DFT results

When La4Te3SeCl4 (space group Fmm2) is calculated with rVV10, the hole mass (harmonic mean over directions) is 0.470 m_e and the highest zone-centre vibration of the computed cell is 206.2 cm⁻¹.
We ran r²SCAN on SnPbSi2O8 (space group Cmmm, No. 65) and found that its hole mass (harmonic mean over directions) is 1.469 m_e.